Simulation summary

At the LAK ΔSCF on r2SCAN geometries level, a Ga atom (with a share of the trapped electrons; neighbours O at 1.84, 1.87, 1.90 and 1.91 Å; nearest metal In at 3.07 Å; 2.26 Å from the defect) at an O vacancy (charge 0; the missing O was bonded to 1 In, 1 Ga and 1 Zn; nearest metals In at 1.8 Å, Zn at 1.9 Å, Ga at 2.3 Å, In at 2.9 Å and In at 3.5 Å) in amorphous-phase InGaZnO4 (remark: not checked against measurements; a learned potential made the glass) shows a Ga 2p core-level shift (CLS) from the mean Ga binding energy in the pristine film of 0.36 eV.